According to ωB97M-V//ωB97X-D3(BJ), the gas-phase dissociation Ir(Me-amd)(cod) → Ir(Me-amd) + cod (Me-amd: N,N'-dimethylacetamidinato, cod: 1,5-cyclooctadiene) (remark: not checked against measurements) has a bond cleavage energy at 0 K of 4.89 eV.

At the r²SCAN-D4//ωB97X-D3(BJ) level, the gas-phase dissociation Si(OH)(OMe)3 → Si(OH)(OMe)2 + OCH3 (remark: not checked against measurements) shows a bond cleavage energy at 0 K of 4.95 eV.